Calculated properties

Crystal  Space group  Case  Theory  Result
CaZn2Pb2  P4/nmm  -  DFT-PBEsol  E_form -0.14 eV/atom
TiSiC2  P3m1  -  DFT-PBEsol  E_form -0.14 eV/atom
As5Nb6P  C2, No. 5  -  DFT-PBEsol  volume per atom 16.9 Å^3/atom
CN2Ti3  Immm, No. 71  +1.2% biaxial strain parallel to (010)  DFT (r2SCAN)  volume per atom 9.9 Å^3/atom
AlCdS7Y3  P6_3, No. 173  -0.75% biaxial strain parallel to (0001)  DFT-PBEsol  lattice parameter a 9.498 Å; c-axis lattice parameter 6.226 Å; density ρ 4.305 g/cm3; mean nearest-neighbour distance 2.483 Å; distance from aluminum to the closest atom in its first coordination shell 2.252 Å; d_max from Al to its first coordination shell 2.256 Å
hcp ruthenium  -  at 2.5 GPa  AM05  DOS within ~0.2 eV of EF 0.780 states/eV per atom; average band velocity magnitude at EF 6.657 10⁵ m/s
Br6K5Rb  C2/m, No. 12  -  DFT-PBEsol  volume per atom 35.8 Å^3/atom
NbS6SbSr  P312, No. 149  uniaxial strain ε = +1.5% along [0001]  DFT-PBEsol  energy difference ΔE with respect to the unstrained lattice 0.375 meV atom⁻¹; σ (uniaxial, tension positive) 0.395 GPa
Cr2FeSe4  C2/m, No. 12  -3% biaxial strain parallel to (010)  DFT-PBEsol  DOS within ~0.2 eV of EF 0.901 states/eV per atom
YSc2N3  P-3m1  -  DFT-PBE  E_form -1.81 eV/atom
Bi2Br2HfZr  -  free-standing 2D crystal  rVV10  DOS within ~0.2 eV of EF 0.521 states/eV per atom
AsGa8P7  R3, No. 146  -  HSE06@PBE  calculated Eg 0.55 eV